First-principles data

corundum (alumina), Ge replacing Al, charge 0, spin 1/2, about C3 symmetry, nucleus: Al with 6 O at 1.84 to 1.98 Å, 2.85 Å from the atom with the most spin, mean of 3 alike; DD-PBE0 on HSE06 geometries (remark: this charge is never the stable one); aluminum-27 nuclear quadrupole coupling eQV_zz/h: 1.97 MHz; local spin population from Voronoi analysis: -0.002 electrons
monoclinic hafnium oxide, Tc replacing Hf, lowest-energy configuration for each charge state; hybrid DFT (HSE06) (remark: not checked against measurements); relaxation volume in charge state -1 with the Fermi level at the valence band maximum: 0.9 Å^3; ΔV_rel (q = -1, EF = EC): 0.8 Å^3
baddeleyite (zirconia), Ca replacing Zr, net magnetization 1 μB (q = -1), 0 μB (q = -2); DFT (r2SCAN) (remark: one charge is never the lowest (negative U)); total mass-weighted distortion ΔQ (-1/-2): 1.92 amu^½ Å; maximum ionic displacement between the -1 and -2 charge states: 0.14 angstrom
amorphous In-Ga-Zn oxide (In:Ga:Zn = 1:1:2), In atom (bonded to 5 O; 2.87 Å from the defect) at interstitial H (charge -1; as H on metal; nearest metals Zn at 1.7 Å, Zn at 1.7 Å, Zn at 2.7 Å, In at 2.9 Å and Zn at 3.0 Å); LAK on r2SCAN geometries (remark: such values missed their lab check, which had only other elements; a learned potential made the glass; usually not the lowest form at this charge); ¹¹⁵In NQCC (C_Q): -184 MHz
reduced-density amorphous InGaZnO4 (ρ = 5.24 g cm⁻³), O atom (neighbours Ga at 1.84 Å (which has 3 O), Zn at 1.88 Å (4 O), In at 2.15 Å (6 O), In at 2.61 Å (7 O); 2.95 Å from the defect) at an O vacancy (charge +1; the missing O was bonded to 1 In, 2 Ga and 1 Zn; nearest metals Ga at 1.8 Å, Ga at 1.9 Å, In at 2.7 Å, Zn at 2.9 Å and Zn at 3.7 Å); HSE06 on r2SCAN geometries (remark: not checked against measurements; a learned potential made the glass; this form is never the stable one in HSE06); isotropic ¹⁷O hyperfine constant a_iso: -48.0 MHz; principal ¹⁷O hyperfine coupling constant of smallest magnitude: -36.5 MHz; ¹⁷O hyperfine tensor eigenvalue of second-largest magnitude: -36.6 MHz; largest-magnitude principal value of the ¹⁷O hyperfine tensor: -71.1 MHz
an isolated pair of neutral Y and Nb atoms, lowest electronic state found; scalar-relativistic r2SCAN (remark: the basis may hold a barely bound electron too tightly); energy of the next electron configuration found above the lowest at 0.35 Å separation: 0.68 eV
tetragonal (P42/nmc) HfO2 with uncompensated vacancies on 3.12% of the O sites, clamped to the polar phase's (001) plane at -2% biaxial strain, in its own lowest orientation, Hf32O62 cell; r2SCAN+rVV10; effective coordination number of hafnium: 6.4; mean Hf bond length: 2.132 angstrom; effective coordination number of oxygen: 3.3; mean O bond length: 2.131 angstrom
amorphous 10:1:1 indium-gallium-zinc oxide, O atom (bonded to 3 In and 1 Ga; to 2 In and 1 Ga without the defect; 3.18 Å from the defect) at an O vacancy holding one H (charge +1; as H on metal; the missing O was bonded to 3 In; nearest metals In at 2.1 Å, In at 2.3 Å, In at 2.4 Å, In at 2.9 Å and Zn at 3.2 Å); HSE06 on r2SCAN geometries (remark: such values missed their lab check; a learned potential made the glass; the sign means little, as η is near 1); electric quadrupole coupling constant C_Q of the O-17 nucleus: -4.43 MHz
otherwise H-saturated Si(001)(2×1), reaction Ge2H6(g) → Ge2H5* + H* (dissociative adsorption) at the two atoms of one dimer (bare Ge and bare Ge), A = 2.36 nm² per surface cell; transition-state theory on r2SCAN+rVV10 (remark: this method missed its lab check on barriers); log10(rate/s⁻¹) per free site from the gas at 1 Torr, 400 °C: 1.2; log10(rate/s⁻¹) per free site from the gas at 1 Torr, 600 °C: 1.3; log10(rate/s⁻¹) per free site from the gas at 1 Torr, 800 °C: 1.5; log10(rate/s⁻¹) per free site from the gas at 1 Torr, 1000 °C: 1.6; log10 of the rate constant in s⁻¹ from the adsorbed state at 400 °C: 8.7; log10 of the rate constant in s⁻¹ from the adsorbed state at 600 °C: 9.5
one Al atom on free-standing monolayer 1T-SnS2 with one S vacancy in the upper face; HSE06+rVV10 on r2SCAN+rVV10 geometries (remark: the same calculation in r2SCAN+rVV10 missed its lab check; may not be converged; the highest hop lies on one face, not in the crossing); transition-state energy for penetration relative to the free atom: -2.25 eV; energy at the through-sheet saddle point with respect to an adatom on the defect-free sheet: 1.18 eV
Y in place of Hf at the 180° domain wall on (010) in polar orthorhombic (Pca21) HfO2, with the tetragonal pattern kept and the polar layers in register, charge -1, defect at (0, 0, 0) of the non-polar parent's cell, one defect per 53 Å² of wall; PBEsol on r2SCAN+rVV10 geometries (remark: not checked against measurements; uncorrected for its images' field, which can attract the wall); defect–domain-wall binding energy (positive = attractive): 0.025 eV; magnitude of the defect energy difference between the two domains: 0.001 eV
cristobalite-like germanium diselenide [I-42d, #122], B in an interstitial position; DD-RSH-CAM (remark: a lower state may be missing; the guest may have taken a host atom's site; this method missed its lab check); (2+/+) charge transition level above the VBM: 0.68 eV; (2+/+) charge transition level below the CBM: 2.20 eV; (+/0) charge transition level above the VBM: 1.31 eV; (+/0) charge transition level below the CBM: 1.57 eV
α-cristobalite SiO2(101) with 4.9 single silanols per nm², surface O atom (bonded to Si, and to Hf of the adsorbate; 0.4 Å below the adsorbate-free surface's top heavy atom) beside the adsorbed product of the step O-Hf(C5H5)(NMe2)2* + iPrOH → O-Hf(C5H5)(NMe2)(OiPr)* + HNMe2 (earlier: HfCp(NMe2)3 binds at O-H and loses NMe2 as HNMe2), coverage 0.61 per nm²; r2SCAN on r2SCAN+rVV10 geometries (remark: the product may have lower forms); initial-state Bader charge of O (no core hole): -1.48 e; O Bader charge (core-hole state, incl. hole charge): -0.84 e
gaseous RhH(PF3)4⁺, doublet, cation of: hydridotetrakis(trifluorophosphine)rhodium; ωB97X-D3(BJ); lowest Hirshfeld spin population on one trifluorophosphine ligand: 0.04; highest Hirshfeld spin population on one trifluorophosphine ligand: 0.15
process 1/2 In2I6 (solid) → InI3 (gas), molecular solid, P21/c, 2 f.u. per primitive cell, assumed isostructural with the gallium analogue; rev-vdW-DF2 (remark: this method missed its lab check on differences between like compounds; the real compound may be bridged, and far less volatile; this functional's sublimation energies depend on the pseudopotentials); electronic sublimation energy (no vibrational corrections): 116.1 kJ mol⁻¹; Δ_subH at 298 K: 111.2 kJ mol⁻¹
Si(100)-2×1 with the dangling bond of every dimer atom saturated by one H, etch step (*Si)SiBr3 → *SiBr + SiBr2(g) (SiBr2 leaving; once the site has reacted with 2 HBr), simulation cell of 1.18 nm²; r2SCAN+rVV10 (remark: the saddle may be that of another motion); zero-point correction to the activation barrier: -0.03 eV
CCHCHC adsorbate on Rh(111); rev-vdW-DF2; minimum adsorbate–surface C–Rh distance: 1.96 angstrom; maximum C-C bond length within the adsorbate: 1.46 angstrom; C–H bond length in the adsorbate: 1.09 angstrom
Co(C2H3N3)(H2O)5²⁺ (aq), octahedral, quartet, ligand bound by 1 ring N, protonated at ring N; ligand, in any protonation state: 1,2,3-triazole; B3LYP-D4/C-PCM with no outer waters; O-H bond distance (most positive H): 0.971 angstrom; zero-point vibrational energy: 485.2 kJ mol⁻¹; coordination number of cobalt: 6
polar orthorhombic ZrO2 with Ge substituting for 6.25% of the cations, (001) thin film under +1% epitaxial strain, equal biaxial, one Zr30Ge2O64 SQS supercell, single-domain, Cartesian 1 along the longest lattice vector of the polar cell, 3 along +P with fluorite as the zero of polarization; DFT (PBEsol) (remark: not checked against measurements); piezoelectric modulus e33: -1.97 C m⁻²; piezoelectric modulus e31: -2.51 C m⁻²; piezoelectric modulus e32: -2.02 C m⁻²; piezoelectric modulus e15: -0.47 C m⁻²; piezoelectric modulus e24: 0.90 C m⁻²
Ru(CH2CHCHCH2)(CO)2 adsorbate on Ru(0001); r2SCAN+rVV10//rev-vdW-DF2 (remark: the same calculation in rev-vdW-DF2 missed its lab check); formation energy relative to Ru(s), CH4(g), H2O(g) and H2(g): 5.99 eV
amorphous In-Ga-Zn oxide (In:Ga:Zn = 2:1:1), O atom (bonded to 2 In and 2 Zn at 1.95 to 2.21 Å), defect-free, quenched sample 5; DFT (r2SCAN) (remark: such values missed their lab check; a learned potential made the glass); electric quadrupole coupling constant C_Q of the O-17 nucleus: 0.94 MHz; quadrupole asymmetry parameter η: 0.47
gas-phase reaction InH2(NEt2) → InH2(NHEt) + C2H4; transition-state theory on ωB97M-V//PBE0-D3(BJ) (remark: not checked against measurements); log10[k∞(200 °C)/s⁻¹]: -17.1; log10[k∞(300 °C)/s⁻¹]: -11.7; log10[k∞(400 °C)/s⁻¹]: -8.0
magnesium- and silicon-codoped wurtzite AlN, with 8.33% and 8.33% of cation sites occupied, respectively, film orientation (0001), 0% biaxial strain, single quasi-random Al40Mg4Si4N48 supercell, mono-domain; DFT (r2SCAN) (remark: not checked against measurements); piezoelectric modulus e33: 1.44 C m⁻²; piezoelectric modulus e31: -0.57 C m⁻²; piezoelectric modulus e15: -0.30 C m⁻²; substrate-clamped piezoelectric coefficient (e31,f): -0.98 C m⁻²
amorphous 2:1:3 indium-gallium-zinc oxide, O atom (neighbours Zn at 1.99 Å (which has 4 O), Zn at 2.01 Å (4 O), In at 2.13 Å (6 O), In at 2.24 Å (5 O); 3.48 Å from the defect) at an O vacancy holding one H (charge 0; as H on metal; the missing O was bonded to 2 In, 1 Ga and 1 Zn; nearest metals In at 1.7 Å, In at 1.8 Å, Ga at 2.5 Å, Zn at 2.6 Å and Zn at 3.2 Å); HSE06 on r2SCAN geometries (remark: a learned potential made the glass; this form is never the stable one in HSE06); s-channel spin population in the atom's projector augmented-wave sphere: 0.003 electrons; p-projected spin density integrated over the atomic PAW sphere: 0.046 electrons